Within r²SCAN+rVV10, W4MoN5 in P-6m2 (+3% uniaxial strain along [0001]) is found to have a calculated band gap of 0.00 eV.
Within r²SCANh, wurtzite InN in P63mc, hexagonal is found to have a calculated band gap of 0.68 eV. When it is measured, the band gap is 0.7 eV (approximate).
Within GGA-PBEsol, CoIrMn2 in C2/m, monoclinic ((001)-plane biaxial strain: +3%) (remark: not the ground state) is found to have a calculated band gap of 0.00 eV.
AlAsB2N2 in Cm, monoclinic was studied in HSE, where its calculated band gap equals 2.02 eV.
O2PbSeTi in Pmm2, orthorhombic was studied in rev-vdW-DF2 (remark: doubtful: the gap is so narrow that the bands may be crossed or inverted), where its calculated band gap equals 0.08 eV.
Within GW (G₀W₀@PBEsol), rock salt ClNa in Fm-3m, cubic (lattice fixed to that of AgCl) is found to have a calculated band gap of 8.40 eV. In experiments on unstrained ClNa (Fm-3m), the band gap is 9.0 eV (approximate value).
diamond (C) was studied in DFT-LDA, where its calculated band gap equals 4.16 eV. In the lab, it shows a band gap of 5.47 eV (diamond, undoped).
AgCo in Pm-3m, cubic was studied in SCAN, where its calculated band gap equals 0.00 eV.
GaLiO2 in P41212, tetragonal was studied in HSE, where its calculated band gap equals 5.06 eV. Measurements on GaLiO2 (orthorhombic, Pna21) find a band gap of 5.6 eV.
Within HSE06@PBE, Sr3LaTa3O12 in R3m is found to have a calculated band gap of 5.02 eV.
HgMgTe5Zn3 in R3m, rhombohedral was studied in PBE+U, where its calculated band gap equals 0.39 eV.
In2Ga4AlSb7 in Imm2 was studied in r²SCAN, where its calculated band gap equals 0.44 eV.
AlC3V4 MAX phase ((0001)-plane biaxial strain: +4.5%, cell clamped out of plane) was studied in GGA-PBE, where its calculated band gap equals 0.00 eV.
Within PBE0@PBE, Ge2STe in Cm is found to have a calculated band gap of 1.19 eV.
L21 Co2CrSi was studied in TPSS, where its calculated band gap equals 0.00 eV.
Within GGA-PBE, berlinite-type BO4P is found to have a calculated band gap of 7.00 eV.